DFT results

When the band of the bend of OH bonded to Hf and Si (one mode per cell) at the reacting site after the step O-HfBr3* + H → O-HfBr2* + HBr (earlier: HfBr4 binds at O-H and loses Br as HBr) on α-cristobalite SiO<sub>2</sub>(101) surface with 4.9 single silanol groups per nm² (in-plane cell area of 1.6 nm²) is calculated with r2SCAN+rVV10 (remark: such values missed their lab check in r2SCAN+rVV10; the product may have lower forms), the harmonic vibrational frequency is 1112 cm-1 and the harmonic frequency ω of the deuterated analog (D for H) is 849 cm-1.